Simulation summary

We ran DFT-HSE06 on a Rh substitutional on Hf (Rh<sub>Hf</sub>) in m-HfO<sub>2</sub> (charge 0, spin 1/2, about C1 symmetry, nucleus: O with 1 Rh at 2.09 Å and 3 Hf at 2.17 to 2.27 Å, 2.09 Å from the atom with the most spin) and found that its principal ¹⁷O hyperfine value (smallest in size) is -4.56 MHz, its principal ¹⁷O hyperfine value (middle in size) is -5.66 MHz, its principal ¹⁷O hyperfine value (largest in size) is -30.9 MHz and its core-polarization part of the isotropic ¹⁷O hyperfine coupling is 5.93 MHz.